Calculated properties

1. tetragonal (P42/nmc) Hf0.5Zr0.5O2 with Lu on 3.12% of the cation sites and Ta on 3.12% of the cation sites, stress-free, one quasi-random Hf15Zr15LuTaO64 cell: PBEsol (remark: the same calculation in r2SCAN+rVV10 missed its lab check) relative energy with respect to the ferroelectric Pca2_1 phase 48.5 meV per formula unit
2. wurtzite AlN with Lu on 16.7% of the cation sites, (0001) film at +2% biaxial strain, one quasi-random Al40Lu8N48 cell: PBEsol (remark: not checked against measurements) lattice parameter a 3.278 Å, c lattice parameter 4.953 Å
3. sixth transition state in the aqueous cleavage of the Si-N bond of Si(NH2)2(OH)-N(SiH3)2 (a cluster model of silicon nitride) by HF, 3 further explicit waters, etchant at 1 mol/L, associative path; at this point: Si-N breaks: B3LYP-D4/C-PCM Si–N distance to the leaving group 2.533 Å, unsigned wavenumber of the imaginary mode 92 cm⁻¹
4. Cl-for-O substitution in amorphous In-Ga oxide with 1 In to every 2 Ga, oxygen site, original nearest neighbors: Ga 1.83 Å, In 2.06 Å, In 2.15 Å: HSE06 (relaxed in HSE06) (remark: a learned potential made the glass; not checked against measurements; one site in one model) energy of the oxygen vacancy filling reaction with half a molecule of Cl2 (defect charge 0 unfilled and +1 filled, Fermi level at the conduction band minimum, negative if favoured) -0.89 eV, energy of the oxygen vacancy filling reaction with half a molecule of Cl2 (defect charge +2 unfilled and +1 filled, Fermi level at the conduction band minimum, negative if favoured) -1.32 eV
5. diamond cubic silicon [Fd-3m, #227], Al interstitial, charge +1, Td symmetry, atom: the defect's Al, with 10 Si as neighbours: RPBE at r2SCAN's lattice highest single-atom vibrational wavenumber in a 64-site cell with one k-point and all other atoms frozen 286 cm⁻¹
6. gas-phase ion-pair formation e⁻ + ZnH(NEtMe) → ZnH⁻ + NEtMe⁺ (rearranged) + e⁻: PBE0-D3(BJ)//ωB97X-D3(BJ) (remark: not checked against measurements) thermodynamic threshold (T = 0 K) 7.34 eV
7. amorphous 1:3:6 indium-gallium-zinc oxide, Zn atom (neighbours O at 1.89 and 1.90 Å; H at 1.73 Å; nearest metal Zn at 2.83 Å; 1.73 Å from the defect) with the most spin in its sphere at an O vacancy holding one H (charge 0; as H on metal; the missing O was bonded to 1 Ga and 3 Zn; nearest metals Zn at 1.8 Å, Ga at 1.9 Å, Zn at 2.2 Å, Zn at 2.7 Å and Zn at 3.5 Å): HSE06 on r2SCAN geometries (remark: a learned potential made the glass; it may ionize in a larger cell; this form is never the stable one in HSE06) s-channel spin population in the atom's projector augmented-wave sphere 0.061 electrons, p-projected spin density integrated over the atomic PAW sphere 0.061 electrons, spin-up minus spin-down d occupation in the atom's PAW sphere 0.002 electrons
8. free pair of neutral silicon and iron atoms, lowest-lying electronic state obtained: scalar-relativistic r2SCAN energy difference ΔE between the second-lowest and lowest electronic configurations found at a separation of 1.8 Å 0.10 eV, energy difference ΔE between the second-lowest and lowest electronic configurations found at a separation of 2 Å 0.11 eV
9. melt-quenched amorphous InGaZnO4 (quench rate 270 K/ps), In atom (bonded to 6 O at 2.05 to 2.28 Å), quenched, defect-free, sample ID 8: r2SCAN with semicore states (remark: such values missed their lab check, which had only other elements; a learned potential made the glass) ¹¹⁵In nuclear quadrupole coupling constant (C_Q) -216 MHz
10. 2H-WSe2 [P63/mmc], interstitial Ru: HSE06 (remark: a lower state may be missing; a charge may not be stable; this method missed its lab check) highest stable charge state 2 e, lowest stable charge state -2 e
11. MoO2Br2(ads) → MoO2Br(ads) + Br(ads) on the Mo(111) surface: optB88-vdW//rev-vdW-DF2 (remark: the same calculation in rev-vdW-DF2 missed its lab check; the barrier may be too low, as DFT didn't follow the whole path; it probably has a faster way to split) activation energy (E_a) relative to the adsorbed reactant state 0.06 eV, apparent activation barrier, referenced to the gas-phase reactant -6.28 eV
12. Ta(NtBu)(NEt2)3 adsorbed on TiN(111), with a full layer of O in the places of the next N, and H on one O in three, coverage 0.62 per nm², intact: r2SCAN+rVV10 (remark: not checked against measurements; an idealized termination; at best metastable, as a reacted form is lower in r2SCAN+rVV10) energy of adsorption, negative when adsorption is favorable -1.51 eV
13. surface reaction C5* (ring) → CCCCC* on Ir(111), ring-C5: a ring of bare carbon atoms: optB88-vdW//rev-vdW-DF2 (remark: not checked against measurements) ΔE of reaction with adsorbates at infinite separation -1.55 eV
14. zinc-blende gallium arsenide [F-43m, #216], As-site Cl, net charge 0 e: r²SCAN mean Bader charge on 2 Ga atoms at 2.4 Å from the defect centre 0.76 e, mean Bader charge on 2 Ga atoms at 3.0 Å from the defect centre 0.54 e, mean Bader charge on 4 As atoms at 3.5 Å from the defect centre -0.65 e, mean Bader charge on 2 As atoms at 3.8 Å from the defect centre -0.63 e, mean Bader charge on 2 Ga atoms at 3.9 Å from the defect centre 0.67 e, mean Bader charge on 2 As atoms at 4.1 Å from the defect centre -0.67 e
15. gas-phase dissociative electron attachment e⁻ + MoCl3(OMe) → MoCl2(OMe)⁻ + Cl: PBE0-D3(BJ)//ωB97X-D3(BJ) (remark: not checked against measurements) thermodynamic threshold (T = 0 K) 1.77 eV
16. CaF2 [Fm-3m], interstitial B, with the pure elements as reservoirs: r2SCAN with HSE06 band edges (remark: a lower state may be missing; an unsure finite-size correction; not checked against measurements) formation energy for E_F in the middle of the band gap 3.45 eV, defect charge state q (E_F at midgap) 3 e